Simulation summary

According to r2SCAN+rVV10, triclinic C₁₂H₁₇NO₃ (P1̄) has a principal EFG component V_zz at the N site of -5.89 ×10²¹ V/m², a η_Q(N) of 0.35, a modulus of the nitrogen nuclear quadrupole coupling e²Qq/h of 2.91 MHz and a highest-frequency N NQR line of 2.44 MHz.

At the r2SCAN meta-GGA level, beta-lead(II) orthovanadate shows an occupation n_6s per Pb atom of 1.8, an occupied Pb 6s band centre relative to the VBM of -5.22 eV, an occupation n_6p per Pb atom of 0.8, an occupied Pb 6p band centre relative to the VBM of -3.09 eV, an occupation n_3d per V atom of 3.0 and an occupied V 3d band centre relative to the VBM of -3.14 eV.

According to r2SCAN+rVV10, orthorhombic AgTe₂Y (Amm2) has a L* of 66, a redness (a*) of -5, a b* value of 4 and a C* value in CIELAB color space of 6.

According to r2SCAN+U, monoclinic LaO₇Sr₂Ti₂ (Cm) has an average Sr Bader charge of 1.60 e, an average La Bader charge of 2.09 e, an average Ti Bader charge of 2.20 e and an average O Bader charge of -1.39 e.

According to r2SCAN meta-GGA, Ti3Sn (Pmmn) has a real relative permittivity (n² − k²) at 633 nm of 2.0 and an imaginary dielectric function ε_2(633 nm) of 21.

According to r2SCAN meta-GGA, tetragonal GaNi₆Sn (P4/mmm) has a relative change in magnetic moment per unit volumetric strain, (dM/M)/(dV/V) of 1.64 and a B of 192 GPa.

At the r2SCAN meta-GGA level, K4LiRh3O8 (R-3m) shows a Rh–O nearest-neighbor distance of 2.03 Å, a Li–O nearest-neighbor distance of 2.18 Å and a K–O nearest-neighbor distance of 2.55 Å.

According to r2SCAN meta-GGA, orthorhombic Ca₂CuN (Cmcm) has a real relative permittivity (n² − k²) at 633 nm of 1.3 and an imaginary dielectric function ε_2(633 nm) of 10.